First-principles data

| Crystal | Space group | System | Method | Remark | Result | expt. |
|---|---|---|---|---|---|---|
| 3R-GaAgO2 | - | Al_{Ag}, 1 out of 7 | HSE06 | - | calculated largest energy gap near the Fermi level 1.078 eV; calculated gap between the highest occupied and lowest unoccupied levels 1.078 eV | undoped GaAgO2 (α, delafossite, R-3m): band gap = 2.38 eV |
| ZnGaInO4 | R3m | Mn_{Ga}, 1 out of 4 | r2SCAN+rVV10 | - | M_tot per cell 4 μB; maximum atom-resolved spin moment 3.387 μB | - |
| Ti2CSb(11-20) surface | R-3m | 6.4 Å thick layer | HISS | - | calculated energy gap 0.0 eV | - |
| WLiF6 | Fm-3m | Br_{F}, 1 out of 24 | PBEsol | - | near-Fermi-level density of states (DOS, window half-width ≈ 0.4 eV) 0.976 states/eV per atom | - |
| 1T-PtSe2 | P-3m1 | Pb_{Pt}, 1 out of 9 | HSE06+D3(BJ) | doubtful: it includes the strain energy of another functional's geometry | energy of substitution 1.8 eV | - |
| SrPdZnSn2 | P4/nmm | (100) surface, 4.5 Å film | PBEsol | - | surface energy γ 0.8 J m⁻² | - |
| Mg2C3(1 0 0) surface | C2/m | 18.6 Å thick layer | r2SCAN+D3(BJ) | doubtful: it includes the strain energy of another functional's geometry | surface energy γ 2.1 J m⁻² | - |
| SnCoMn2 | F-43m | - | rev-vdW-DF2 | doubtful | near-Fermi-level density of states (DOS, window half-width ≈ 0.4 eV) 0.961 states/eV per atom; spin polarization near EF 54.99 %; maximum atom-resolved spin moment 2.877 μB | - |
| SnRuVTi(1 1 0) surface | F-43m | 4.4 Å thick layer | r2SCAN+D3(BJ) | - | surface energy γ 2.2 J m⁻² | - |
| ZnHgSe2 | P-4m2 | neutral O_{i}, 32 atoms per supercell, pure elements as reference | rev-vdW-DF2 | doubtful: it includes the strain energy of another functional's geometry | ΔEf -0.1 eV | - |
| PdCo4(10-11) surface | R-3m | 8.8 Å thick layer | HSE06 | doubtful: the cells may be in different spin or electronic states, so their differences needn't come from the stated change | near-Fermi-level density of states (DOS, window half-width ≈ 0.2 eV) 0.274 states/eV per atom; spin polarization near EF -23.69 %; maximum atom-resolved spin moment 2.374 μB | - |
| tetragonal Nb4N3 | - | C_{N} (site 2 of 2), 1 out of 15 | PBEsol | - | near-Fermi-level density of states (DOS, window half-width ≈ 0.4 eV) 0.416 states/eV per atom | - |
| In7As6Sb | P1 | Te substituting for As (site 5 of 6), 1 in 12 | PBEsol | doubtful | energy of substitution 0.2 eV | - |
| Al4Ta2Zr | I4/mmm | neutral V_{Ta}, supercell of 28 atoms | r2SCAN+SOC | - | near-Fermi-level density of states (DOS, window half-width ≈ 0.4 eV) 0.457 states/eV per atom | - |
| Pd3Na2O4 | Immm | neutral V_{O}, 36 atoms per supercell, pure elements as reference | r2SCAN+rVV10 | - | ΔEf 3.2 eV | - |
| wurtz-stannite HgCu2SiS4 | - | Cr_{Si}, 1 out of 4 | SOGGA11 | - | M_tot per cell 2 μB; maximum atom-resolved spin moment 2.008 μB | - |
| CaMgSc2Zn4 | R-3m | neutral Ca vacancy, 32-atom cell | r2SCAN | - | average displacement of first-nearest-neighbor atoms away from the defect site -0.551 Å; largest host-atom relaxation distance 0.639 Å | - |
| Co8ZrSc3 | R3m | - | HSEsol | - | near-Fermi-level density of states (DOS, window half-width ≈ 0.4 eV) 0.690 states/eV per atom | - |
| Ni6AuIn4Bi | P-6m2 | Sn substituting for In (site 2 of 3), 1 in 12 | BEEF-vdW | - | energy of substitution -0.1 eV | - |
| PbPdTh | F-43m | Pt_{Pd}, 1 out of 8 | HSE06 | - | calculated largest energy gap near the Fermi level 0.432 eV; calculated gap between the highest occupied and lowest unoccupied levels 0.432 eV | - |
| In8PdY2 | P4/mmm | Sn_{In} (site 1 of 3), 1 out of 24 | r2SCAN | - | near-Fermi-level density of states (DOS, window half-width ≈ 0.4 eV) 0.344 states/eV per atom | - |
| PtRhGe(1 1 0) surface | F-43m | 8.1 Å thick layer | r2SCAN | - | work function φ 4.9 eV | - |
| ZrHfSe2Te2 | P3m1 | neutral V_{Hf} (next to 6 Te), supercell of 48 atoms | HSE06+D3(BJ) | doubtful: the cell, or its vacuum, may be too small for this result | near-Fermi-level density of states (DOS, window half-width ≈ 0.4 eV) 0.169 states/eV per atom | - |
| Zn4Cu2Mg | I4/mmm | In_{Mg}, 1 out of 4 | r2SCAN+rVV10 | - | energy of substitution 0.8 eV | - |